compound & space group & case & functional & absolute Seebeck coefficient S(T = 900 K) at doping level N = 1e+18 cm⁻³ [uV/K] & absolute Seebeck coefficient S(T = 900 K) at doping level N = 1e+19 cm⁻³ [uV/K] & absolute Seebeck coefficient S(T = 900 K) at doping level N = 1e+20 cm⁻³ [uV/K] & absolute Seebeck coefficient S(T = 900 K) at doping level N = 1e+21 cm⁻³ [uV/K] \\
\hline
SrO2 & C2/c & electrons & HSE06+SOC & -708 & -510 & -314 & -135 \\